Simulation summary

HSE12 predicts that MnSn2TaO8 in Cmm2 has a calculated band-gap energy of 3.0 eV.